Simulation summary

## cubic AlB3N4 (space group P-43m), +3% uniaxial strain along [111]
GLLB-SC results
theoretical band gap: 5.76 eV